YCu6In6 [Immm, #71] | DFT-r2SCAN | enthalpy of formation -0.19 eV/atom
tricesium monoxide [P63/mcm, #193] | rev-vdW-DF2 | enthalpy of formation -0.89 eV/atom
K2B4O7 [P-1] | PBE0 | enthalpy of formation -2.49 eV/atom; vs lab value: K2B4O7 (phase not stated): formation enthalpy = -796.9 kcal/mol (polycrystal, 298 K, solution calorimetry)
AcNiZn2 [Pnma, #62] | DFT-r2SCAN | enthalpy of formation -0.29 eV/atom